Task: estimate the HSE06+D3 result for a sheet of WMoSSe3 (Pmc21) (2 layers) (remark: doubtful).
Answer: valence band maximum below the vacuum level 5.88 eV

Task: estimate the r2SCAN meta-GGA result for the (11-20) facet of ordered Cd0.25Hg0.75Te (R3m, no. 160) (6.9 Å thick film).
Answer: valence band maximum below the vacuum level 5.17 eV